Calculated properties

1. wurtzite AlN (#186), interstitial B (B_i), charge +3: r2SCAN + T-matrix (remark: not checked against measurements; the defect's scattering is probably a little low; a weak resonance can come from the cell's size) phonon frequency at the scattering resonance 5.3 THz
2. 4H-SiC, Ti-for-Si substitution (TiSi), 4H polytype, quasi-cubic (k) Si site, neutral: HSE06 (partly with r2SCAN force constants) + T-matrix (remark: not checked against measurements; from a small supercell, whose images affect the defect strongly) phonon frequency at the scattering resonance 6.2 THz
3. C (#227), interstitial Cl (Cl_i), charge +1: PBEsol (partly with r2SCAN force constants) + T-matrix (remark: not checked against measurements; from a small supercell, whose images affect the defect strongly) phonon frequency at the scattering resonance 5.8 THz
4. β-Si3N4, Sn-for-Si substitution (SnSi), neutral: r2SCAN + T-matrix (remark: not checked against measurements; this method makes the pure crystal's conductivity far too high) phonon frequency at the scattering resonance 3.8 THz